Calculated properties

Al3GaN4 (space group P-4m2); LAK; volume per atom 10.8 Å^3/atom
Au2ZnSiSe2Te2 (space group C2); DFT-HSE06; calculated minimum vertical band gap 2.062 eV
HfPtPdZn (space group I-4m2); DFT-PBEsol; bulk elastic modulus 188 GPa
BAl3Sb4 (space group R3m), under 1.5 GPa; DFT-r2SCAN; N(E) within ~0.2 eV of E_F 0.028 states/eV per atom
Mg2SiO4 (space group P-3m1), [11-20] axis strained uniaxially by +2.4%; r²SCANh; calculated minimum vertical band gap 6.433 eV; vs lab value: unstrained Mg2SiO4 (forsterite, Pnma): band gap = 8.8 eV
PtNi2Pb (space group I-4m2); rMS-RPBEl; ΔE_f 0.10 eV/atom
Nb2W3Mo4 (space group P-3m1), -1% biaxial strain in the (0001) plane; DFT-PBEsol (remark: without LO-TO splitting); highest optical phonon frequency at Γ 262 cm^-1
MnFeCo2Ni8 (space group Fmm2); MEAM (force field); polycrystalline shear wave velocity 3.067 km/s; θ_D^el 456.7 K
AuSeH (space group P-1); HSEsol; calculated electronic band gap 0.00 eV
KBrF6 (space group R-3); DFT-r2SCAN; ΔE_f -1.59 eV/atom
TaWCoRu5 (space group Immm); DFT-r2SCAN; N(E) within ~0.4 eV of E_F 0.938 states/eV per atom; maximum zone-centre vibrational frequency of the computational cell 259.2 cm^-1; mixing enthalpy with respect to I4/mmm Ta2CoRu5 and I4/mmm W2CoRu5 -2.756 meV atom⁻¹
CuNi3In4 (space group Im-3m); HSE12; N(E) within ~0.2 eV of E_F 0.203 states/eV per atom